Simulation summary

When Ni(NO₃)₂·2H₂O (space group No. 14) is calculated with r2SCAN+U+rVV10 (remark: the magnetic order is undecided), the net magnetization is 0.13 Bohr magnetons per atom.